DFT results

A neutral B interstitial in B20 CoSi in P213 (32-atom cell, Co-rich) was studied in LDA (remark: doubtful: it includes the strain energy of another functional's geometry), where its formation energy E_f equals 2.51 eV.

Within PBE, V_O[0] (next to 3 Al and 1 Cd) in cadmium zinc aluminum oxide CdZnAl4O8 in No. 216 (28-atom supercell, referenced to the pure elements) is found to have a formation energy E_f of 4.21 eV.

A neutral Ti-on-Al antisite (next to 8 Al, 3 Nb and 1 Ti) in TiNbAl6 in C2/m (24-atom cell, from the pure elements) was studied in PBEsol, where its formation energy E_f equals 0.90 eV.

Si_i[0] in Si4Ge3Sn in No. 6 (+0.75% biaxial strain in the (100) plane of the ordered structure, 32-atom supercell, referenced to the pure elements) was studied in PET-OMat-S (machine-learned potential), where its formation energy E_f equals 2.60 eV.